LAK run on trigonal Al2BaO8Ti2 [P-3] finished: hole mass (harmonic mean over directions) = 3.872 m_e